Calculated properties

| Formula | Symmetry | System | Functional | Remark | Log10 of the solubility in O atoms per host atom (100 °C) | Log10 of the solubility in O atoms per host atom (400 °C) | Log10 of the solubility in O atoms per host atom (800 °C) |
|---|---|---|---|---|---|---|---|
| ZrN | Fm-3m, no. 225 | O_i, under 1 bar each of H2O and H2, if no compound forms | PBEsol on rescaled r2SCAN geometries | not checked against measurements | -31.0 | -18.3 | -12.3 |
| MoSi2 | I4/mmm, no. 139 | O_i, under 1 bar each of H2O and H2, if no compound forms | r2SCAN | not checked against measurements | -49.3 | -28.3 | -18.4 |
| V2AlC | P63/mmc, no. 194 | O_i, under 1 bar each of H2O and H2, if no compound forms | r2SCAN | not checked against measurements; beyond the dilute limit, so only a formal value | 11.1 | 4.9 | 2.2 |